When AgCuAl (#156) (at 3 GPa) is calculated with PET-OMat-S (machine-learned potential), the lowest optical-branch frequency at the BZ center (negative for an imaginary mode) is 93.32 cm^-1.
When Ag8O3S (#111) is calculated with MACE-MPA-0 (machine-learned potential) (remark: doubtful: it relaxed to a cell whose proportions differ from the given one's by over 8%), the lowest optical-branch frequency at the BZ center (negative for an imaginary mode) is 21.37 cm^-1.
We ran r2SCAN on InCuGa2O4 (#187) and found that its volume per atom is 12 Å³ per atom.
We ran MACE-MPA-0 (machine-learned potential) on ordered SrZr0.5Ti0.5O3 (#123) and found that its volume per atom is 14 Å³ per atom.
In experiments on VO2 (P21/c), the Debye temperature is 750 K. We ran PBE on rutile VO2 (P42/mnm) and found that its Debye temperature from elastic constants is 777.6 K.
We ran MACE-MPA-0 (machine-learned potential) on KC (#142) and found that its C44 is 11.07 GPa, its VRH Poisson's ratio is 0.321, its polycrystalline P-wave velocity is 5.582 km/s, its transverse sound velocity vt of the polycrystalline aggregate is 2.868 km/s and its Debye temperature from elastic constants is 321.9 K.
We ran PBEsol on Y2InGaO6 (R3) (at 8 GPa) and found that its effective mass of electrons is 0.36 m_e.
When ZnSiO3 (Pnma) is calculated with rigid-ion Morse (force field), the lowest optical-branch frequency at the BZ center (negative for an imaginary mode) is 105.5 cm^-1.